- ScTi$_{5}$N$_{6}$ (space group C2/m), at 2 GPa: r²SCAN calculated band gap E$_{g}$ 0.00 eV
- PbZn3Te4 (space group I-42m): PET-OMAD-S+D3(BJ) (machine-learned potential) ΔH$_{f}$ -0.17 eV/atom
- ordered ScZr$_{0.5}$Ti$_{0.5}$Co$_{2}$ (space group P4/mmm), +2.4% biaxial strain parallel to (100): BEEF-vdW D(E) averaged from about 0.2 eV below to about 0.2 eV above E$_{F}$ 0.498 states/eV per atom, spin polarization near E$_{F}$ 54.33 %, largest atomic spin magnetic moment 0.940 Bohr magnetons
- CrV3P4 (space group Pm), on the lattice of CrMn3P4: PBEsol+DMFT calculated band gap E$_{g}$ 0.00 eV
- HfVMo$_{2}$N$_{4}$ (space group P3m1), (0001) biaxial strain, ε$_{∥}$ = +1%, ε$_{⊥}$ = 0: r²SCAN (remark: doubtful: the average over energy may be far from the value at the Fermi level itself, and can even change the other way) D(E) averaged from about 0.2 eV below to about 0.2 eV above E$_{F}$ 0.458 states/eV per atom
- Nb$_{7}$Ni (space group Im$\bar{3}$m), lattice parameters set to V$_{7}$Ni values: r²SCAN+rVV10 net magnetization 0.00 μB per atom
- HfFePtSi$_{2}$ (space group I$\bar{4}$m2): WC atomic volume 14.5 Å³/atom
- AlB2-type plutonium diboride (space group P6/mmm), uniaxial strain ε = +3% along [0001]: PBEsol (remark: not the ground state) average lateral strain -0.726 %
- KGaGeO$_{4}$ (space group I$\bar{4}$), uniaxial strain ε = -1% along [110]: r²SCAN elastic strain energy 0.402 meV per atom, uniaxial stress (+ tensile, − compressive) -0.650 GPa
- hexagonal MnNiSi, at 1.5 GPa: PBEsol (V − V$_{0}$)/V$_{0}$ -0.758 %
- SiPb (space group I$\bar{4}$m2): PBEsol calculated band gap E$_{g}$ 0.00 eV
- ordered Mg$_{0.25}$Cd$_{0.25}$Zn$_{0.5}$Se$_{0.5}$S$_{0.5}$ (space group Cm): HISS+SOC calculated band gap E$_{g}$ 2.87 eV
- BiY$_{2}$FeO$_{6}$ (space group R3): HSE06 (remark: not the ground state; doubtful: two programs disagree under PBEsol) calculated band gap E$_{g}$ 2.75 eV
- LiHg$_{2}$GaSe$_{4}$ (space group I$\bar{4}$): PBEsol CBM effective mass 0.09 mₑ
- CaWO4 (space group I41/a), +1.5% uniaxial strain along [001]: vdW-DF3-opt1 calculated smallest direct gap 4.064 eV
- Zr$_{6}$CrSb$_{2}$ (space group P$\bar{6}$2m), ε = -1.5% along [1$\bar{1}$00], all other strain components zero: PBEsol+DMFT highest long-lived on-site d-electron moment in the paramagnetic (PM) phase 0.441 Bohr magnetons, largest instantaneous d-shell magnetic moment 2.076 Bohr magnetons, quasi-particle mass in units of the bare band mass 1.083
- LuCoGaO$_{4}$ (space group Cm): r²SCAN calculated band gap E$_{g}$ 1.21 eV
- Ti$_{3}$MoGa$_{2}$ (space group Cmmm): r²SCAN K$_{0}$ 149 GPa
- SrPtSi$_{3}$ (space group I4mm): PBEsol D(E) averaged from about 0.2 eV below to about 0.2 eV above E$_{F}$ 0.290 states/eV per atom, Hill-averaged shear modulus G$_{H}$ 57.82 GPa, Young's modulus E in the Hill approximation 147.2 GPa, elastic stiffness coefficient c$_{11}$ 174.2 GPa, elastic stiffness coefficient c$_{12}$ 62.55 GPa, elastic stiffness coefficient c$_{13}$ 78.27 GPa
- c-boron nitride: LDA calculated band gap E$_{g}$ 4.39 eV [measured: band gap 6.0 eV (cubic)]
- CdSb$_{2}$ (space group Pa$\bar{3}$): PBEsol ΔH$_{f}$ 0.16 eV/atom
- La$_{6}$MoO$_{12}$ (space group R$\bar{3}$): PBEsol atomic volume 15.6 Å³/atom
- TaNi$_{6}$Cd (space group P4/mmm), -1% biaxial strain parallel to (001): LAK atomic volume 12.9 Å³/atom
- ordered Hf$_{0.75}$Zr$_{0.25}$S$_{2}$ (space group R$\bar{3}$m), ε = +3.6% along [1$\bar{1}$00], all other strain components zero: optB88-vdW CBM effective mass 0.54 mₑ